Simulation summary

Within HSE06, trigonal lithium niobate(11-20) surface (film 10.3 angstroms in thickness) is found to have a CBM depth below vacuum of 3.51 eV. Measurements on LiNbO3 (R3c) find an electron affinity of 1.5 eV.

Within PBEsol, a thin film exposing the (001) face of GaN (gallium nitride) (approximately 8 Å thick) is found to have a CBM depth below vacuum of 4.41 eV.